Calculated properties

## bare W(110) slab, reaction [C2H5O]* + Ru(tmm)(CO)3 → [C2H5O]Ru(tmm)(CO)2* + CO (Ru(tmm)(CO)3 = tricarbonyl(trimethylenemethane)ruthenium) at a full inhibitor layer of ethanol (bound by EtOH → C2H5O* + ½ H2; 6.7 per nm²), less one molecule per cell,, 1.48 nm² surface unit cell, gas-phase pressure of 10 Pa
transition-state theory on r2SCAN+rVV10 results
remark: not checked against measurements; from a constrained structure, not a true saddle; the reference layer relaxed to a lower form; with estimated vibrations
base-10 logarithm of the Arrhenius A factor for reaction from the adsorbed precursor state in s⁻¹ at 250 °C: 10.3
common logarithm of the forward reaction rate coefficient (per second, from the adsorbed state) at 250 °C: -28.2

## bare cubic TaN(100), distorted, reaction MoO2Cl2 → MoOCl2* + O*, 1.54 nm² surface unit cell, gas-phase pressure of 10 Pa
transition-state theory on r2SCAN+rVV10 results
remark: this method missed its lab check on sticking probabilities; a higher saddle may lie on the way; its electronic state is in doubt; other bonds change too; the ideal slab's distortion is peculiar to this cell; the saddle may be that of another motion; with estimated vibrations
base-10 logarithm of the Arrhenius A factor for reaction from the adsorbed precursor state in s⁻¹ at 250 °C: 12.7
common logarithm of the forward reaction rate coefficient (per second, from the adsorbed state) at 250 °C: 0.1

## H-covered Si0.5Ge0.5(100)-(2×1) in which both atoms of every dimer carry one H each, reaction Si-H* + GeH4 → Si-GeH3* + H2, 1.22 nm² surface unit cell, gas-phase pressure of 10 Pa
transition-state theory on r2SCAN+rVV10 results
remark: this method missed its lab check on sticking probabilities; one random arrangement of the alloy; other bonds change too; with estimated vibrations
base-10 logarithm of the Arrhenius A factor for reaction from the adsorbed precursor state in s⁻¹ at 250 °C: 12.4
common logarithm of the forward reaction rate coefficient (per second, from the adsorbed state) at 250 °C: -9.5

## bare Ru(0001) slab, reaction HfCp2Cl2 → Hf(C5H5)2Cl* + Cl* (HfCp2Cl2 = dichlorobis(cyclopentadienyl)hafnium) at a full inhibitor layer of butanethiol (bound by BuSH → C4H9S* + ½ H2; 5.7 per nm²), less one molecule per cell,, 1.57 nm² surface unit cell, gas-phase pressure of 10 Pa
transition-state theory on r2SCAN+rVV10 results
remark: not checked against measurements; its electronic state is in doubt; with estimated vibrations
base-10 logarithm of the Arrhenius A factor for reaction from the adsorbed precursor state in s⁻¹ at 250 °C: 11.6
common logarithm of the forward reaction rate coefficient (per second, from the adsorbed state) at 250 °C: -9.8

## amorphous SiO2 with 4.1 OH/nm², reaction O-[C2H6ClSi]* + Hf(NMe2)4 → O-Hf(NMe2)3* + [C2H6ClSi]NMe2 (Hf(NMe2)4 = tetrakis(dimethylamido)hafnium) at a full inhibitor layer of dichlorodimethylsilane (bound by SiMe2Cl2 + H* → SiC2H6Cl* + HCl; 2.8 per nm²), 1.45 nm² surface unit cell, gas-phase pressure of 10 Pa
transition-state theory on r2SCAN+rVV10 results
remark: not checked against measurements; an unconfirmed saddle; one patch of a glass that a learned potential made; the slab has a lower form; with estimated vibrations
base-10 logarithm of the Arrhenius A factor for reaction from the adsorbed precursor state in s⁻¹ at 250 °C: 9.9
common logarithm of the forward reaction rate coefficient (per second, from the adsorbed state) at 250 °C: -15.5

## bare Mo(110), reaction Ru(tmm)(CO)3 → Ru(tmm)(CO)3* (between the inhibitors; Ru(tmm)(CO)3 = tricarbonyl(trimethylenemethane)ruthenium) at a full inhibitor layer of bis(dimethylamino)dimethylsilane (bound by SiMe2(NMe2)2 → SiC6H17N2* + ½ H2; 2.0 per nm²), 1.54 nm² cell, gas at 10 Pa
transition-state theory on r2SCAN+rVV10 results
remark: not checked against measurements; from a constrained structure, not a true saddle; the inhibitors move aside, over an unknown barrier; the top may be a constrained point on the way into the layer; with estimated vibrations
base-10 logarithm of the Arrhenius A factor for reaction from the adsorbed precursor state in s⁻¹ at 250 °C: 11.0
common logarithm of the forward reaction rate coefficient (per second, from the adsorbed state) at 250 °C: 10.7

## amorphous Al2O3 with 7.2 OH/nm², reaction O-[C4H12NSi]* + WCl5 → O-WCl4* + [C4H12NSi]Cl at a full inhibitor layer of bis(dimethylamino)dimethylsilane (bound by SiMe2(NMe2)2 + H* → SiC4H12N* + C2H7N; 1.8 per nm²), less one molecule per cell,, 1.11 nm² surface unit cell, gas-phase pressure of 10 Pa
transition-state theory on r2SCAN+rVV10 results
remark: not checked against measurements; an unconfirmed saddle; one patch of a glass that a learned potential made; other bonds change too; the slab has a lower form; with estimated vibrations
base-10 logarithm of the Arrhenius A factor for reaction from the adsorbed precursor state in s⁻¹ at 400 °C: 13.2
common logarithm of the forward reaction rate coefficient (per second, from the adsorbed state) at 400 °C: 5.4

## bare Cu(111) slab, reaction HfCp(NMe2)3 → Hf(C5H5)(NMe2)2* + NMe2* (HfCp(NMe2)3 = (cyclopentadienyl)tris(dimethylamido)hafnium) at a full inhibitor layer of acetylacetone (enol) (bound by Hacac → C5H7O2* + ½ H2; 2.7 per nm²), less one molecule per cell,, 1.48 nm² surface unit cell, gas-phase pressure of 10 Pa
transition-state theory on r2SCAN+rVV10 results
remark: not checked against measurements; an unconfirmed saddle; the inhibitors move aside, over an unknown barrier; with estimated vibrations
base-10 logarithm of the Arrhenius A factor for reaction from the adsorbed precursor state in s⁻¹ at 250 °C: 9.8
common logarithm of the forward reaction rate coefficient (per second, from the adsorbed state) at 250 °C: -1.3

## amorphous HfO2 with 6.7 OH per nm², reaction O-[C4H12NSi]* + HfCp2Me2 → O-Hf(C5H5)2Me* + [C4H12NSi]Me (HfCp2Me2 = bis(cyclopentadienyl)dimethylhafnium) at a full inhibitor layer of bis(dimethylamino)dimethylsilane (bound by SiMe2(NMe2)2 + H* → SiC4H12N* + C2H7N; 1.7 per nm²), less one molecule per cell,, 1.19 nm² cell, gas at 10 Pa
transition-state theory on r2SCAN+rVV10 results
remark: not checked against measurements; an unconfirmed saddle; one patch of a glass that a learned potential made; other bonds change too; with estimated vibrations
base-10 logarithm of the Arrhenius A factor for reaction from the adsorbed precursor state in s⁻¹ at 250 °C: 10.8
common logarithm of the forward reaction rate coefficient (per second, from the adsorbed state) at 250 °C: -15.5

## native cobalt oxide, modelled as wurtzite CoO(0001) with 5.7 bridging OH/nm², reaction Ru(tmm)(CO)3 → C7H5O3Ru* + H* (by C-H scission, and then H2O leaves to the gas; Ru(tmm)(CO)3 = tricarbonyl(trimethylenemethane)ruthenium) at a full inhibitor layer of acetylacetone (enol) (bound by Hacac + OH* → C5H7O2* + H2O; 2.8 per nm²), 1.40 nm² surface unit cell, gas-phase pressure of 10 Pa
transition-state theory on r2SCAN+rVV10 results
remark: not checked against measurements; with estimated vibrations
base-10 logarithm of the Arrhenius A factor for reaction from the adsorbed precursor state in s⁻¹ at 250 °C: 12.9
common logarithm of the forward reaction rate coefficient (per second, from the adsorbed state) at 250 °C: -6.3

## TiN(111) with θ(O) = 1 at the next N sites and θ(H) = 1/3 on top of the O, reaction H2 → H* + H*, 0.93 nm² surface unit cell, gas-phase pressure of 10 Pa
transition-state theory on r2SCAN+rVV10 results
remark: this method missed its lab check on barriers; with estimated vibrations
base-10 logarithm of the Arrhenius A factor for reaction from the adsorbed precursor state in s⁻¹ at 250 °C: 11.4
common logarithm of the forward reaction rate coefficient (per second, from the adsorbed state) at 250 °C: -15.1

## a-WO3 surface (4.1 OH nm⁻²) representing the native oxide of tungsten, reaction Hf(NMe2)4 → HfC8H24N4(H2)* (in which the surface's O-H bond parts, with what it took from the surface in brackets; Hf(NMe2)4 = tetrakis(dimethylamido)hafnium) at a full inhibitor layer of acetic acid (bound by AcOH + OH* → C2H3O2* + H2O; 3.4 per nm²), less one molecule per cell,, 1.46 nm² surface unit cell, gas-phase pressure of 10 Pa
transition-state theory on r2SCAN+rVV10 results
remark: not checked against measurements; one patch of a glass that a learned potential made; with estimated vibrations
base-10 logarithm of the Arrhenius A factor for reaction from the adsorbed precursor state in s⁻¹ at 250 °C: 13.1
common logarithm of the forward reaction rate coefficient (per second, from the adsorbed state) at 250 °C: 6.1

## unpassivated, adsorbate-free p(2x2) Si(100) with asymmetric surface dimers, reaction Si2H6 → SiH3* + SiH3*, 1.18 nm² surface unit cell, gas-phase pressure of 10 Pa
transition-state theory on r2SCAN+rVV10 results
remark: this method missed its lab check on sticking probabilities; a lower path may exist; an approximate top, which may be no true saddle
base-10 logarithm of the Arrhenius A factor for reaction from the adsorbed precursor state in s⁻¹ at 250 °C: 12.7
common logarithm of the forward reaction rate coefficient (per second, from the adsorbed state) at 250 °C: 6.7

## a-Si3N4 surface bearing 4.3 NH2 groups and 4.3 NH groups per nm², reaction N-[C4H8O]* + HfCp(NMe2)3 → N-Hf(C5H5)(NMe2)2* + [C4H8O]NMe2* (HfCp(NMe2)3 = (cyclopentadienyl)tris(dimethylamido)hafnium) at a full inhibitor layer of butanal (bound by butanal → C4H8O*; 0.9 per nm²), 1.16 nm² surface unit cell, gas-phase pressure of 10 Pa
transition-state theory on r2SCAN+rVV10 results
remark: not checked against measurements; a structure isn't fully relaxed; from a constrained structure, not a true saddle; its edge-sharing tetrahedra may be unusually reactive; one patch of a glass that a learned potential made; the slab has a lower form; with estimated vibrations
base-10 logarithm of the Arrhenius A factor for reaction from the adsorbed precursor state in s⁻¹ at 250 °C: 11.1
common logarithm of the forward reaction rate coefficient (per second, from the adsorbed state) at 250 °C: -43.2

## hydroxylated m-ZrO2(-111) surface (4.5 bridging OH/nm²), reaction O-H* + Ru(tmm)(CO)3 → O-Ru(CO)3(tmm·H)* (Ru(tmm)(CO)3 = tricarbonyl(trimethylenemethane)ruthenium) at a full inhibitor layer of butanethiol (bound by BuSH + OH* → C4H9S* + H2O; 3.0 per nm²), less one molecule per cell,, 1.33 nm² surface unit cell, gas-phase pressure of 10 Pa
transition-state theory on r2SCAN+rVV10 results
remark: not checked against measurements; an unconfirmed saddle; with estimated vibrations
base-10 logarithm of the Arrhenius A factor for reaction from the adsorbed precursor state in s⁻¹ at 250 °C: 13.7
common logarithm of the forward reaction rate coefficient (per second, from the adsorbed state) at 250 °C: -2.0